Computed values

r2SCAN with spin–orbit coupling run on NiFe5Ti6 (Cmmm, #65) finished: orbital moment μL of Ni for b-axis magnetisation = 0.034 μ_B, μ_orb of Ni (spins ∥ c) = 0.033 μ_B